Simulation summary

1. amorphous In-Ga-Zn-O (In:Ga:Zn = 2:1:1), O atom (bonded to 4 In; 3.12 Å from the defect) at an O vacancy (charge 0; the missing O was bonded to 2 In and 1 Ga; nearest metals In at 1.6 Å, In at 1.8 Å, In at 2.7 Å, Ga at 2.8 Å and Ga at 3.4 Å): LAK on r2SCAN geometries (remark: such values missed their lab check; a learned potential made the glass) nuclear quadrupole coupling constant C_Q of ¹⁷O 1.78 MHz
2. reaction Ti(N(CH3)2)3(Cp)* → Ti(N(CH3)2)3* + (Cp)* on Si-terminated TiSi(210) (axes b < c < a): RPBE//rev-vdW-DF2 (remark: this method puts whole depositions too far uphill) reaction energy at infinite separation of the adsorbed species -0.86 eV